{"formula": "a 6-atom Ru cluster on bare tetragonal W2N(001), of the β-Mo2N type", "case": "lowest heaped or upright form", "xc": "PBEsol", "remark": "the surface is metastable, as it has a lower form", "d_min(Ru-Ru) in the cluster [Å]": 2.42, "shortest bond length to surface N [Å]": 1.97, "total Bader charge of the cluster [e]": -1.46, "cluster net spin magnetic moment from Hirshfeld analysis [μ_B]": 0.0, "cluster/support interaction energy with the isolated cluster kept at its adsorbed geometry (positive for attraction) [eV]": 21.29}
{"formula": "gas-phase dissociation SnCl2(NCMe)⁻ (in loosely held pieces) → SnCl(NCMe) + Cl⁻", "case": "NCMe: acetonitrile", "xc": "ωB97M-V//ωB97X-D3(BJ)", "remark": "not checked against measurements", "energy change on dissociation at 0 K [eV]": 1.99}
{"formula": "dysprosium-doped tetragonal Hf₀.₅Zr₀.₅O₂ (space group P42/nmc) with Dy on 6.25% of its cation sites and compensating vacancies on 1.56% of its O sites", "case": "zero pressure, one Hf₁₅Zr₁₅Dy₂O₆₃ SQS", "xc": "r²SCAN+rVV10", "remark": "this method missed its lab check", "energy relative to the polar o-phase (Pca2_1) [meV per formula unit]": 18.9}
{"formula": "α-cristobalite SiO₂(101) with 4.9 single Si-OH groups per nm²", "case": "reaction O-H* + AlMe2(OiPr) → O-AlMe(OiPr)* + CH4 (first ligand exchange), slab model with a 1.63 nm² lateral cell", "xc": "transition-state theory on rev-vdW-DF2//r²SCAN+rVV10", "remark": "r2SCAN+rVV10 missed its lab check on barriers", "common logarithm of the rate constant in s⁻¹ for the adsorbed reactant to cross the barrier at 100 °C": 7.3, "common logarithm of the rate constant in s⁻¹ for the adsorbed reactant to cross the barrier at 200 °C": 8.7, "common logarithm of the rate constant in s⁻¹ for the adsorbed reactant to cross the barrier at 300 °C": 9.5, "common logarithm of the rate constant in s⁻¹ for the adsorbed reactant to cross the barrier at 400 °C": 10.1}
{"formula": "non-crystalline In-Zn oxide of metal composition In:Zn = 1:3", "case": "In atom (bonded to 5 O; to 6 O without the defect; 2.75 Å from the defect) at interstitial H (charge -1; as H on metal; nearest metals Zn at 1.6 Å, Zn at 1.9 Å, In at 2.7 Å, Zn at 2.9 Å and Zn at 2.9 Å)", "xc": "r2SCAN", "remark": "not checked against measurements; a learned potential made the glass; usually not the lowest form at this charge; includes a lasting rearrangement of the glass; without the cell's charged background, about 0.2 eV higher per unit of positive charge; with the core hole its sign may differ", "initial-state contribution to the In 1s binding energy shift from the average over In atoms in the defect-free film [eV]": 0.07, "initial-state ΔBE(In 1s) vs. the same atom without the defect [eV]": 0.08}
{"formula": "single cobalt adatom on nickel (111) subjected to 1.5% in-plane biaxial compression", "xc": "RPBE", "remark": "the same calculation in r2SCAN+rVV10 missed its lab check on metal adatoms", "adsorption energy relative to the free atom (negative = bound) [eV]": -3.087}
{"formula": "surface reaction Rh(CH₂CHCH₂)₃* + O* ⟶ Rh(CH₂CHCH₂)₂* + CH₂CH(CH₂)O* on the Rh(211) slab", "xc": "r²SCAN+rVV10//rev-vdW-DF2", "remark": "this method puts whole depositions too far uphill; the slab's lower magnetic state isn't used", "reaction energy with each species adsorbed separately [eV]": 0.06}
{"formula": "Lu₂CoGa₈", "sg": "#123", "case": "after r2SCAN structural relaxation", "xc": "LAK", "resistivity–mean free path product for transport along a, constant-λ approximation [×10⁻¹⁶ Ω m²]": 11.8, "(ρ₀λ)_c, constant mean free path [×10⁻¹⁶ Ω m²]": 29.4, "product of bulk resistivity and electron mean free path ρ_0λ (constant λ, conductivity averaged over directions) [×10⁻¹⁶ Ω m²]": 14.7}
{"formula": "Ru(0001)-(2×2) with 0.25 ML of O in hcp sites", "case": "surface Ru atom (bonded to 9 Ru, and to Br of the adsorbate; 1.2 Å below the adsorbate-free surface's top heavy atom) beside intact adsorbed HBr, adsorbed at a surface density of 0.99 × 10¹⁴ per cm²", "xc": "r²SCAN ΔSCF on r²SCAN+rVV10 geometries", "remark": "at best metastable, as a reacted form is lower", "Ru 3d5/2 binding energy (referenced to the Fermi level, calibrated to one measured line) [eV]": 279.60, "Ru 3d5/2 binding energy shift relative to the substrate peak [eV]": -0.40, "initial-state contribution to the Ru 3d5/2 core-level shift relative to the substrate peak [eV]": -0.37, "screening component of the substrate-referenced ruthenium 3d5/2 binding-energy shift [eV]": -0.03}
{"formula": "amorphous Si₂N₂O (1.7 NH₂/nm², 3.4 OH/nm², 3.4 NH/nm²)", "case": "reaction N-H* + BCl3 → N-BCl2* + HCl, supercell area 1.18 nm², p_gas = 10 Pa", "xc": "transition-state theory on optB88-vdW//r²SCAN+rVV10", "remark": "r2SCAN+rVV10 missed its lab check on sticking probabilities; its edge-sharing tetrahedra may be unusually reactive; one patch of a glass that a learned potential made; the adsorbed by-product has given its proton to another atom; the slab has a lower form; with estimated vibrations", "log10 k_r (reverse reaction, k_r in s⁻¹) at 250 °C": 9.5}
{"formula": "pair of neutral Ni and Zr atoms in vacuum", "case": "pair energy minus the sum of the isolated-atom energies, lowest state found", "xc": "scalar-relativistic MP2", "remark": "not checked against measurements; less sure, as one determinant describes the pair poorly; far from CCSD(T), as second order isn't enough", "potential energy of interaction with the atoms 2 Å apart [eV]": -5.503}
{"formula": "gas-phase dissociation Hf(NMe2)2(OiPr) → Hf(NMe2)(OiPr) + NMe2", "xc": "r²SCAN-D4//ωB97X-D3(BJ)", "remark": "not checked against measurements", "BDE at 0 K [eV]": 3.96}
{"formula": "the first transition state in the aqueous cleavage of the Ge-O bond of GeH2(GeH3)-OH (a cluster model of germanium) by HF with H3O⁺", "case": "3 further explicit waters, etchant at 1 mol/L, its parts already together, associative path; at this point: Ge-F forms and H transfer", "xc": "B3LYP-D4/C-PCM", "Ge–O distance to the leaving group [Å]": 2.031, "magnitude of the imaginary frequency ν‡ [cm^-1]": 150, "interatomic distance r(Ge-F) for the developing bond [Å]": 2.293, "angle of the bond being formed to the leaving-group bond [degrees]": 173}
{"formula": "amorphous In-Ga-Zn oxide (In:Ga:Zn = 1:1:2)", "case": "Zn atom (bonded to 4 O; 3.12 Å from the defect) at an O vacancy holding one H (charge -1; as H on metal; the missing O was bonded to 1 In, 1 Ga and 2 Zn; nearest metals In at 1.7 Å, In at 2.1 Å, Zn at 2.2 Å, Ga at 2.7 Å and Zn at 3.2 Å)", "xc": "HSE06 on r²SCAN geometries", "remark": "such values missed their lab check; a learned potential made the glass; metals trap two of the electrons, and in HSE06 such forms are almost never as stable as charge +1; includes a lasting rearrangement of the glass", "⁶⁷Zn quadrupole coupling C_Q (eQV_zz/h) [MHz]": -16.6}
{"formula": "monoclinic hafnia", "case": "complex formed by H at an interstitial site and Zr incorporated on the Hf sublattice, charge +1, C1 symmetry, atom: the defect's H, with 1 O and 1 Hf as neighbours", "xc": "r2SCAN", "Einstein frequency along the stiffest axis (all other atoms fixed) [cm^-1]": 3390, "Einstein wavenumber along the intermediate principal axis (all other atoms fixed) [cm^-1]": 917, "Einstein wavenumber along the softest principal axis (all other atoms fixed) [cm^-1]": 739}
{"formula": "gaseous SeI4", "case": "name: selenium tetraiodide", "xc": "ωB97M-V//ωB97X-D3(BJ)", "I 5p character of the orbital vacated on vertical ionization [%]": 91, "Se 4s character of the orbital vacated on vertical ionization [%]": 6, "hole-orbital RMS radius (vertical ionisation) [Å]": 3.0}
{"formula": "gas-phase ion-pair formation e⁻ + Ga(tBu) → Ga⁺ + tBu⁻ + e⁻", "xc": "B2GP-PLYP-D3(BJ)//ωB97X-D3(BJ)", "remark": "not checked against measurements", "thermochemical threshold E_th(0 K) [eV]": 8.29}
{"formula": "YMoC₂", "sg": "#62", "case": "r2SCAN-relaxed structure, b < a < c", "xc": "r2SCAN", "v_F (Fermi-surface average) [×10⁵ m/s]": 4.39}
{"formula": "surface step TiNF₂* + H* → TiNF* + HF* on the N/Ti-terminated (100) face of TiN", "xc": "harmonic transition-state theory on optB88-vdW//rev-vdW-DF2", "remark": "the same calculation in rev-vdW-DF2 missed its lab check on barriers; freeing the products takes more than this barrier; a reactant or product has no intact minimum", "log10 of the forward rate constant in s⁻¹ at 200 °C, per site at unit coverages": -11.5, "log10 of the forward rate constant in s⁻¹ at 300 °C, per site at unit coverages": -7.1, "log10 of the forward rate constant in s⁻¹ at 400 °C, per site at unit coverages": -4.0}
{"formula": "amorphous Al2O3 with 7.2 F per nm²", "case": "surface O atom (bonded to 3 Al; 2.3 Å below the surface's top heavy atom)", "xc": "r²SCAN ΔSCF on r²SCAN+rVV10 geometries", "remark": "its lab check passed, but had no case like this; one small patch, and a learned potential made the glass; the surface is metastable, as it has a lower form", "O 1s BE (vs. E_vac, one-point calibration to experiment) [eV]": 538.76, "O 1s binding energy shift relative to the substrate peak [eV]": 1.04, "initial-state contribution to the O 1s core-level shift relative to the substrate peak [eV]": 0.66, "screening component of the substrate-referenced oxygen 1s binding-energy shift [eV]": 0.38}
{"formula": "elementary step cyclo[CH(SiI)CHCHCHCH]* → cyclo[CH(Si)CHCHCHCH]* + I* over Si-terminated RhSi(011) (MnP structure, lattice parameters b < a < c)", "xc": "optB88-vdW//rev-vdW-DF2", "remark": "not checked against measurements", "reaction energy with each species adsorbed separately [eV]": 0.33}
{"formula": "amorphous InGaZnO4 of low density (4.75 g/cm³)", "case": "O atom (bonded to 1 In and 2 Ga; 3.15 Å from the defect) at an O vacancy holding two H (charge +2; as one H on metal and a hydroxyl; the missing O was bonded to 1 In, 1 Ga and 1 Zn; nearest metals Ga at 1.8 Å, In at 2.1 Å, Zn at 2.6 Å, Ga at 3.1 Å and Zn at 3.8 Å)", "xc": "r2SCAN", "remark": "not checked against measurements; a learned potential made the glass; without the cell's charged background, about 0.2 eV higher per unit of positive charge; with the core hole its sign may differ", "initial-state contribution to the O 1s binding energy shift from the average over O atoms in the defect-free film [eV]": -0.05, "initial-state ΔBE(O 1s) vs. the same atom without the defect [eV]": 0.08}
{"formula": "gaseous GeH3", "case": "name: germyl radical", "xc": "ωB97X-D3(BJ)", "Hirshfeld charge of the germanium atom [e]": 0.17, "q_Hirshfeld per H atom [e]": -0.06, "Hirshfeld spin density on Ge": 0.85, "Hirshfeld ρ_s per H atom": 0.05}
{"formula": "Cu/Ta(2 ML)/Mo(110) (single adatom, pseudomorphic film)", "xc": "transition-state theory on RPBE with r²SCAN+rVV10's prefactor", "remark": "not checked against measurements; the added element's arrangement is assumed", "single-path hopping rate in the most favourable direction at 25 °C [s⁻¹]": 6e+07, "single-path hopping rate in the most favourable direction at 100 °C [s⁻¹]": 4.5e+08, "single-path hopping rate in the most favourable direction at 250 °C [s⁻¹]": 4.4e+09, "single-path hopping rate in the most favourable direction at 400 °C [s⁻¹]": 1.6e+10}